Formula & Space group & System & Theory & Result \\
\hline
Sn2Cd2SeTe3 & I4/mmm & - & PET-OMAD-S (machine-learned potential) & bulk modulus 48 GPa \\
InRu$_4$Nb$_3$ & R$\bar{3}$m & biaxially strained by -0.75% in the (0001) plane & PBEsol & V/N 15.5 Å^3/atom \\